r2SCAN gives Rb3Tl3Cl2Br4 in Cm a mixing energy relative to Tl₃ClBr₂ and Rb₃ClBr₂ in the P-3m1 structure of -1.192 meV/atom.
PBEsol gives a film with its surfaces parallel to the (010) planes of YbF₃ (ytterbium trifluoride) (around 10 angstroms thick, outermost fluorine swapped out for hydrogen) (remark: 4f levels left out) an ionization energy of 6.8 eV.
PBEsol+U predicts that CrUO₄ in P2₁/c has a net magnetization of 0.7 Bohr magnetons per atom.
r2SCAN predicts that Ga substituting for Zn (site 2 of 4) in Hg2Zn2S3Te in Pm (1 in 8) has a lattice parameter a of 7.180 Å, a cell length b of 4.106 Å, a c-axis length of 13.62 Å, an average distance from the dopant site to its 4 nearest neighbors of 2.415 Å and a change in average atomic volume of 1.160 %.
r2SCAN predicts that AgW₆(100) surface in C2/m (9.4 Å thick) has a vacuum work function of 4.1 eV.
BEEF-vdW predicts that a neutral Sc-site vacancy (V(Sc)) (site 2 of 2) in Al₂InSc₃N₆ in C2/m (36 atoms per supercell, pure elements as reference) (remark: doubtful: it includes the strain energy of another functional's geometry) has an E_form of 8.3 eV.
r2SCAN predicts that Ti substituting for Cd in CdIn2O4 in I41/amd (1 in 4) has a substitution energy E_sub of -2.4 eV.
SOGGA predicts that NpOSe(100) surface in P4/nmm (7.6 Å thick) (remark: doubtful) has a vacuum work function of 4.4 eV.
r2SCAN gives a neutral In vacancy in PdAu4In in C2/m (36-atom cell, from the pure elements) an E_form of 1.3 eV.
PBEsol predicts that a Ga substitutional on Ge (Ga(Ge)) (site 2 of 5) in Sn₆Ge₅Si in P3m1 (1 out of 15) has a substitution energy E_sub of -0.4 eV.
PET-OMAD-S (machine-learned potential) predicts that a neutral Zr-on-Ti antisite defect (Zr(Ti)) in TiZrN₂ in I4₁/amd (32 atoms per supercell, pure elements as reference) has an E_form of -0.1 eV.
SevenNet-l3i5 (machine-learned potential) gives a Cl substitutional on O (Cl(O)) in Sn₃La₅O in Fmmm (1 out of 4) a substitution energy E_sub of 2.8 eV.